First-principles data

Within DFT (r2SCAN), an In atom (neighbours O at 2.02, 2.05, 2.06, 2.08 and 2.63 Å; nearest metal Ga at 3.14 Å) in amorphous form of InGaZnO₄ (pristine, quenched model 7) (remark: not checked against measurements; a learned potential made the glass) is found to have an initial-state indium 1s core-electron binding energy minus its mean value in the film without defects of -0.33 eV.